Computed values

the reaction MoH2(EtCp)2* → MoH2(cyclo[C(CH2CH2)CHCHCHCH])(EtCp)* + H* on Mo(110) precovered with 1.7 (EtCp) per nm² (1.75 nm² cell) was studied in harmonic transition-state theory on optB88-vdW//rev-vdW-DF2 (remark: the same calculation in rev-vdW-DF2 missed its lab check on clean surfaces' barriers; may be too fast, as any rise to the separated fragments isn't counted), where its log10 of the unblocked reaction probability per gas-surface encounter at 300 °C (no blocking by the layer) equals 0.0.
Mg on B's site next to interstitial H in BN (F-43m) (charge 0, atom: Mg with 4 N at 1.82 to 1.84 Å, part of the defect) was studied in r²SCAN, where its ground-state partial charge on magnesium from Bader analysis equals 1.56 e.
Within PBEsol ΔSCF on r2SCAN+rVV10 geometries, an O atom (in C4H10AlO4; bonded to H and O; accepting an H bond from O, donating an H bond to O) of the adsorbed product of the step O-AlMe(OiPr)* + O3 → O-AlMe(OCMe2-OOOH)* (earlier: AlMe2(OiPr) monomer binds at O-H and loses Me as CH4) on hydroxylated α-Al2O3(0001) termination with 15.3 μ-OH/nm² (adsorbed at an areal density of 0.73/nm²) (remark: not checked against measurements; the product may have lower forms; less sure, as electrons probably drifted into a level that the hole pulls down) is found to have an O 1s core-level shift with respect to O bound to another O in gaseous O3 of -4.36 eV.
Within r2SCAN+rVV10, the reaction SrBr* + F* + SiBr4(g) → SrBr2* + SiFBr3(g) at a top Sr atom (originally bonded to 7 F) on SrF2(111) surface (1.29 nm^2 surface supercell) (remark: not checked against measurements; a state may be metastable) is found to have a ligand-uptake reaction energy of -0.71 eV.
Hafnium-site lanthanum adjacent to hafnium-site lanthanum in monoclinic HfO2 (P21/c, no. 14) (charge -1, spin 1/2, about C1 symmetry, nucleus: La with 7 O at 2.24 to 2.44 Å, part of the defect, 4.36 Å from the atom with the most spin) was studied in DD-PBE0 on HSE06 geometries (remark: this charge is never the stable one; the isotropic part lacks core polarization), where its isotropic part of the ¹³⁹La hyperfine tensor equals 9.02 MHz and its b(¹³⁹La) (A∥ = a_iso + 2b) equals 3.20 MHz.
Within r²SCAN, In on Al sites at the (211) twin boundary in θ-CuAl2 (on the Al site under the strongest compression, 1 solute/0.74 nm²) (remark: not checked against measurements) is found to have an impurity segregation energy with respect to a substitutional lattice site in bulk CuAl2 (negative if bound) of 0.09 eV.
Within PBEsol on r2SCAN geometries, nickel-site rhodium in cubic Ni3Si (Pm-3m, no. 221) (remark: not checked against measurements) is found to have a solution energy of Rh relative to bulk Rh and bulk Ni of 0.29 eV.
the loss of one H atom from adsorbed CHCHCHCHCH to the Al/Ru-terminated RuAl(110) surface, leaving CHCHCHCHC* and H* was studied in harmonic transition-state theory on optB88-vdW//rev-vdW-DF2 (remark: the same calculation in rev-vdW-DF2 missed its lab check on barriers), where its log10(k_1/s⁻¹), forward step, T = 200 °C equals 13.0, its log10(k_1/s⁻¹), forward step, T = 300 °C equals 13.1, its log10(k_1/s⁻¹), forward step, T = 400 °C equals 13.1 and its base-10 logarithm of the per-site reverse rate constant in s⁻¹ at 300 °C and unit coverages equals 6.3.
Ir on Si's site in β-Si3N4 (P63/m) (charge -1, spin 1, about Cs symmetry) was studied in DD-PBE0 on HSE06 geometries (remark: the ground state is unsure), where its sum of Ir atomic spin populations equals 1.21 electrons, its sum of N atomic spin populations equals 0.65 electrons and its sum of Si atomic spin populations equals 0.13 electrons.
Within HSE06 on r2SCAN geometries, InAlP2 (P-4m2) at a substitutional Zn doping level of 1.4×10²¹/cm³ (12.5% of In positions) (chemically ordered alloy, periodic neutral impurities, r2SCAN lattice of the undoped host, spin-orbit coupling neglected) (remark: not checked against measurements) is found to have a height of the valence-band maximum (VBM) above the Fermi energy of 0.301 eV and a conduction band minimum relative to the Fermi level of 2.533 eV.
the gas-phase dissociation GaCl2(iPr-amd)⁻ → GaCl2⁻ + iPr-amd (iPr-amd: N,N'-diisopropylacetamidinato) was studied in ωB97M-V//ωB97X-D3(BJ) (remark: not checked against measurements), where its dissociation energy at 0 K equals 1.46 eV.
Within ωB97M-V/SMD//B3LYP-D4, H2O2-mediated oxidation of the SiGe model compound Ge(SiH3)(OH)2–H at the Ge–H bond in water (3 additional explicit water molecules, 1 M etchant, stepwise oxidation) (remark: this method missed its lab check; ωB97M-V's barriers for Ge and SiGe are far above those from measured etch rates) is found to have a gas-phase electronic contribution to the activation free energy at 25 °C of 28.6 kJ mol⁻¹, a solvation part of ΔG_act (continuum model, T = 25 °C) of 61.9 kJ mol⁻¹, a zero-point energy contribution to the Gibbs free energy of activation at 25 °C of 2.4 kJ mol⁻¹, a thermal enthalpy component of the free energy barrier at 25 °C of -2.7 kJ mol⁻¹ and an entropic contribution (−TΔS‡) to the Gibbs free energy of activation at 25 °C of 58.3 kJ mol⁻¹.